DFT results

compound  symmetry  case  theory  remark  result
Li2TaNbO6  R3, No. 146  +2% (0001) biaxial strain, out-of-plane dimension fixed  SevenNet-l3i5+D3(BJ) (machine-learned potential)  -  strain energy 6.725 meV/atom; average of the two in-plane principal stresses (tension taken as positive) 4.832 GPa
GeSi2N4  P2_1/m, No. 11  under biaxial strain of -2% in the (001) plane  GGA-PBEsol  doubtful  strain energy 12.52 meV/atom
4H-Ge  P63/mmc  -2% biaxial strain in the (0001) plane  PET-OMAD-S (machine-learned potential)  -  strain energy 8.849 meV/atom; average of the two in-plane principal stresses (tension taken as positive) -3.186 GPa
Ga2AlN3  Immm, No. 71  under uniaxial strain of +0.5% in the [001] direction  CHGNet 0.3.0 (machine-learned potential)  -  strain energy 0.108 meV/atom; uniaxial stress σ (positive in tension) 0.783 GPa